First-principles data

Q: What does rev-vdW-DF2//r²SCAN+rVV10 give for AlMe2Cl adsorbed on Si(111), with one CH3 on each top Si atom (coverage 0.87 per nm², intact) (remark: not checked against measurements)?
A: The adsorption energy (against half a free [AlMe2Cl]2 molecule) is 0.23 eV.

Task: estimate the RPBE-D3//r²SCAN+rVV10 result for AlMe3 adsorbed on Si0.5Ge0.5(100)-(2×1), with one Cl on each dimer atom (adsorbed without dissociation, 0.82/nm²) (remark: not checked against measurements; one random arrangement of the alloy; at best metastable, as a reacted form is lower in r2SCAN+rVV10).
Answer: adsorption energy (against half a free Al2Me6 molecule) 0.09 eV

Q: What does rev-vdW-DF2//r²SCAN+rVV10 give for AlMe3 adsorbed on bare rutile GeO2(110) (coverage 0.93 per nm², intact) (remark: not checked against measurements; the gap nearly closes, so it's sensitive to the cell and method; depends on the slab's thickness; at best metastable, as a reacted form is lower in r2SCAN+rVV10)?
A: The adsorption energy (against half a free Al2Me6 molecule) is -0.67 eV.

Task: estimate the ωB97M-V//r²SCAN+rVV10 result for AlCl3/TiO2-terminated tetragonal SrTiO3(001) (clean) (adsorbed without dissociation, 0.83/nm²) (remark: not checked against measurements; partly dissociated, with a bond stretched by over 18%; the real surface's reconstruction is left out).
Answer: adsorption energy (against half a free Al2Cl6 molecule) -3.48 eV

Task: estimate the rev-vdW-DF2//r²SCAN+rVV10 result for the reaction AlCH3(g) → AlCH3* (adsorption of a growth species) on clean (11-20) surface of AlN (simulation cell of area 1.07 nm²) (remark: not checked against measurements).
Answer: adsorption energy (negative if bound) -2.82 eV

Task: estimate the r²SCAN+rVV10 result for Al(CH3)3 on Ge(111) with every top-layer Ge atom capped by one Cl (adsorbed without dissociation, 0.80/nm²) (remark: not checked against measurements).
Answer: adsorption energy (against half a free Al2Me6 molecule) 0.19 eV

Task: estimate the rev-vdW-DF2//r²SCAN+rVV10 result for AlCl3 adsorbed on GaN(0001), with OH on three in four of the top Ga atoms and H2O on the rest (coverage 0.95 per nm², intact) (remark: not checked against measurements; the slab has an unscreened polarization field; the surface is metastable, as it has a lower form; a bond of the surface opens).
Answer: adsorption energy (against half a free Al2Cl6 molecule) -1.91 eV

Task: estimate the RPBE on rescaled rev-vdW-DF2 geometries result for an adatom of sulfur on the (111)-oriented copper surface (sulfur in the energetically favored site, area density 2.0 nm⁻²) (remark: the same calculation in rev-vdW-DF2 missed its lab check on pure metals).
Answer: adsorption energy (S taken from gaseous H2S minus H2, negative if exothermic) -0.84 eV

Task: estimate the HSE06-D3(BJ) on r²SCAN+rVV10 geometries result for one HCl molecule on a freestanding h-BN monolayer with one hydrogen-passivated nanopore (a six-atom hexagon removed, 6 rim atoms, one H per rim atom) (remark: r2SCAN+rVV10 missed its lab check on the few such cases measured).
Answer: adsorption energy (in its physisorption well, negative if bound) -0.215 eV

Task: estimate the vdW-DF2 result for BH3/(2×2)-O/Ir(111) with a quarter monolayer of fcc-site O (adsorbed without dissociation, 0.98/nm²) (remark: not checked against measurements; at best metastable, as a reacted form is lower in r2SCAN+rVV10).
Answer: adsorption energy (against half a free B2H6 molecule) 0.17 eV

Q: What does RPBE-D3//r²SCAN+rVV10 give for BH3/a-SiO2 with 4.1 surface OH groups per nm² (adsorbed without dissociation, 0.69/nm²) (remark: the same calculation in r2SCAN+rVV10 missed its lab check; one small patch, and a learned potential made the glass; the surface is metastable, as it has a lower form; at best metastable, as a reacted form is lower in r2SCAN+rVV10)?
A: The adsorption energy (against half a free B2H6 molecule) is 0.17 eV.

Q: What does RPBE//r²SCAN+rVV10 give for the reaction GaCH3(g) → GaCH3* (adsorption of a growth species) on bare c(4×4)β-reconstructed GaAs(001) surface (surface supercell of 1.28 nm²) (remark: not checked against measurements; includes a rearrangement of the surface)?
A: The adsorption energy (negative if bound) is -1.11 eV.

Q: What does HSE06-D3//r²SCAN+rVV10 give for AlMe2Cl adsorbed on 4H-SiC(0001), with one H on each top Si atom (adsorbed without dissociation, 1.02/nm²) (remark: not checked against measurements)?
A: The adsorption energy (against half a free [AlMe2Cl]2 molecule) is 0.16 eV.

Q: What does HSE06-D3(BJ) on r²SCAN+rVV10 geometries give for one H2O molecule on free-standing graphene with a divacancy whose 4 rim atoms are replaced by O (remark: r2SCAN+rVV10 missed its lab check on the few such cases measured)?
A: The adsorption energy (in its physisorption well, negative if bound) is -0.212 eV.

Task: estimate the rev-vdW-DF2 on r²SCAN+rVV10 geometries result for one O2 molecule on free-standing monolayer 1H-MoS2 with one S vacancy in the upper face (remark: r2SCAN+rVV10 missed its lab check on the few such cases measured; the molecule can also react with the sheet).
Answer: adsorption energy (in its physisorption well on the upper side, negative if bound) -0.152 eV

Task: estimate the RPBE-D3//r²SCAN+rVV10 result for TMA/GaP(110) (clean surface) (adsorbed without dissociation, 0.80/nm²) (remark: the same calculation in r2SCAN+rVV10 missed its lab check).
Answer: adsorption energy (against half a free Al2Me6 molecule) -0.73 eV

Task: estimate the rev-vdW-DF2//r²SCAN+rVV10 result for AlCl3 adsorbed on bare amorphous Al2O3 (coverage 0.90 per nm², intact) (remark: not checked against measurements; partly dissociated, with a bond stretched by over 18%; one small patch, and a learned potential made the glass; a bond of the surface opens).
Answer: adsorption energy (against half a free Al2Cl6 molecule) -2.67 eV

Task: estimate the rev-vdW-DF2//r²SCAN+rVV10 result for the reaction InCH3(g) → InCH3* (adsorption of a growth species) on (2×4) mixed-dimer phase of the bare InP(001) surface (surface supercell of 2.77 nm²) (remark: not checked against measurements; includes a rearrangement of the surface).
Answer: adsorption energy (negative if bound) -1.37 eV

Q: What does rev-vdW-DF2 on r²SCAN+rVV10 geometries give for one He atom on free-standing graphene with a six-atom hole (one ring) whose 6 rim atoms are replaced by N (remark: r2SCAN+rVV10 missed its lab check on the few such cases measured)?
A: The adsorption energy (in its physisorption well, negative if bound) is -0.025 eV.

Task: estimate the ωB97M-V//r²SCAN+rVV10 result for AlMe2Cl adsorbed on amorphous Si2N2O with 1.7 NH2, 3.4 OH and 3.4 NH per nm² (adsorbed without dissociation, 0.85/nm²) (remark: not checked against measurements; one small patch, and a learned potential made the glass; the surface is metastable, as it has a lower form).
Answer: adsorption energy (against half a free [AlMe2Cl]2 molecule) -0.92 eV

Task: estimate the BEEF-vdW on rescaled rev-vdW-DF2 geometries result for the Cl adatom on the mixed Al/Sc-terminated Al3Sc(111) surface (chlorine in the energetically favored site, area density 1.1 nm⁻²) (remark: the same calculation in rev-vdW-DF2 missed its lab check on pure metals).
Answer: adsorption energy (Cl taken from gaseous HCl minus ½ H2, negative if exothermic) -1.57 eV

Q: What does RPBE-D3//r²SCAN+rVV10 give for AlMe3 adsorbed on bare bixbyite In2O3(111) (adsorbed without dissociation, 0.56/nm²) (remark: not checked against measurements; at best metastable, as a reacted form is lower in r2SCAN+rVV10)?
A: The adsorption energy (against half a free Al2Me6 molecule) is -1.47 eV.

Task: estimate the ωB97M-V//r²SCAN+rVV10 result for AlMe3 adsorbed on a free monolayer of MoSe2 (adsorbed without dissociation, 0.66/nm²) (remark: not checked against measurements).
Answer: adsorption energy (against half a free Al2Me6 molecule) -0.14 eV

Q: What does BEEF-vdW on rescaled rev-vdW-DF2 geometries give for atomic O on the Si-terminated TaSi2(10-12) surface (1.0 O atoms/nm², most stable site) (remark: the same calculation in rev-vdW-DF2 missed its lab check on pure metals)?
A: The adsorption energy (O taken from gaseous H2O minus H2, negative if exothermic) is -1.40 eV.

Q: What does RPBE-D3//r²SCAN+rVV10 give for AlMe3 adsorbed on bare hexagonal La2O3(0001) (adsorbed without dissociation, 0.83/nm²) (remark: not checked against measurements)?
A: The adsorption energy (against half a free Al2Me6 molecule) is -1.54 eV.

Task: estimate the HSE06-D3(BJ) on r²SCAN+rVV10 geometries result for one He atom on free-standing pristine monolayer 1T-PtSe2 (remark: r2SCAN+rVV10 missed its lab check on the few such cases measured).
Answer: adsorption energy (in its physisorption well, negative if bound) -0.024 eV

Task: estimate the RPBE on rescaled rev-vdW-DF2 geometries result for atomic P on the Al/Ir-terminated IrAl(110) surface (2.0 P atoms/nm², most stable site) (remark: the same calculation in rev-vdW-DF2 missed its lab check on pure metals).
Answer: adsorption energy (P taken from gaseous PH3 minus 3/2 H2, negative if exothermic) -0.75 eV

Q: What does RPBE-D3//r²SCAN+rVV10 give for AlCl3 adsorbed on bare β-Ga2O3(010) (coverage 0.73 per nm², intact) (remark: not checked against measurements; the surface is metastable, as it has a lower form; at best metastable, as a reacted form is lower in r2SCAN+rVV10)?
A: The adsorption energy (against half a free Al2Cl6 molecule) is -2.19 eV.

Q: What does RPBE-D3(0) on r²SCAN+rVV10 geometries give for one He atom on free-standing monolayer h-BN with a six-atom hole (one ring) whose 6 rim atoms each carry one H (remark: r2SCAN+rVV10 missed its lab check on the few such cases measured)?
A: The adsorption energy (in its physisorption well, negative if bound) is -0.032 eV.

Task: estimate the rev-vdW-DF2 result for the AlCl3/TaC(100) adsorption system with a bare substrate (adsorbed without dissociation, 0.78/nm²) (remark: the same calculation in r2SCAN+rVV10 missed its lab check).
Answer: adsorption energy (against half a free Al2Cl6 molecule) -2.02 eV

Q: What does rev-vdW-DF2 give for AlMe2Cl adsorbed on bare TiN(100) (coverage 0.86 per nm², intact) (remark: the same calculation in r2SCAN+rVV10 missed its lab check)?
A: The adsorption energy (against half a free [AlMe2Cl]2 molecule) is -1.40 eV.

Task: estimate the rev-vdW-DF2 on r²SCAN+rVV10 geometries result for atomic neon (one atom) on freestanding 1L 1H-WS2 with one vacancy in the top S sublayer (remark: r2SCAN+rVV10 missed its lab check on the few such cases measured).
Answer: adsorption energy (in its physisorption well on the upper side, negative if bound) -0.061 eV